Calculated properties

InAu$_4$Si in P$\bar{1}$
functional: PBEsol
lattice parameter a: 4.484 Å
b-axis length: 6.622 Å
length of lattice vector c: 7.716 Å

Hg$_2$Cd$_2$ZnSe$_2$Te$_3$ in Cm
functional: Stillinger-Weber (force field)
volume: 30.3 A^3/atom

SrAl, (11-20) film, about 9 Å thick, with In for the outermost Al
functional: PBEsol
E$_{vac}$ − E$_F$: 3.36 eV

SnNi(11$\bar{2}$0) surface in P6$_3$/mmc, film 13.7 angstroms in thickness
functional: vdW-DF2
DOS near E$_F$ (about ±0.2 eV): 0.558 states/eV per atom

BeP$_2$ (beryllium diphosphide) in P4$_1$2$_1$2, (001) slab, film 17.0 angstroms in thickness
functional: HSE06
ionization energy: 5.89 eV

PtSn$_3$S$_4$Se$_4$ in Pm, Bi replacing Sn (BiSn) (next to 3 S and 3 Se), 1 of 6 replaced
functional: HSE06+D3(BJ)
energy of substitution: 1.74 eV

Ti6SnSb2 in P-62m, (10-10) surface, 12.4 Å film
functional: PBEsol
E$_{vac}$ − E$_F$: 3.94 eV

NiCoRu$_2$ in R$\bar{3}$m
functional: HSE06
DOS near E$_F$ (about ±0.2 eV): 0.522 states/eV per atom
spin polarization ratio near the Fermi energy: -6.87 %
maximum atom-resolved spin moment: 2.182 Bohr magnetons

SnGaInAu$_3$ in P2$_1$/m
functional: r2SCAN
lattice parameter a: 7.742 Å
b-axis length: 3.991 Å
length of lattice vector c: 7.918 Å

AgBrCl in Cm
functional: HSE06+D3(BJ)
remark: doubtful: it includes the strain energy of another functional's geometry
enthalpy of formation: -0.34 eV per atom

InScN$_2$ in Pmma, O replacing N (ON) (next to 5 In and 1 Sc), 1 of 16 replaced
functional: HSE06
energy of substitution: -1.92 eV

Rh3Ni4, (001) film, about 12 Å thick ({100} on the underlying cubic axes), with Co for the outermost Rh
functional: LDA
DOS near E$_F$ (about ±0.2 eV): 1.628 states/eV per atom
spin polarization ratio near the Fermi energy: -54.60 %
maximum atom-resolved spin moment: 1.833 Bohr magnetons

NbTiHfSi$_6$ in Cm
functional: PBEsol
DOS near E$_F$ (about ±0.4 eV): 0.597 states/eV per atom

In3AlP3Sb in Cm, Sn substituting for Sb, 1 in 4
functional: r2SCAN
lattice parameter a: 15.60 Å
b-axis length: 4.186 Å
length of lattice vector c: 7.314 Å
⟨d$_{NN}$⟩ (dopant site, 4-fold coordination): 2.700 Å
change in cell volume per atom: 0.057 %

AgBa$_2$Si, (11$\bar{2}$0) thin film, thickness ≈ 9 Å, indices referred to the ordered cell, Cu substituted for the outermost Ag
functional: PBEsol
DOS near E$_F$ (about ±0.2 eV): 0.715 states/eV per atom
spin polarization ratio near the Fermi energy: 9.60 %
maximum atom-resolved spin moment: 0.015 Bohr magnetons

Pt5Se9Te in P3m1, neutral Se vacancy (site 3 of 9), 45-atom cell, from the pure elements
functional: rVV10
formation energy: 1.44 eV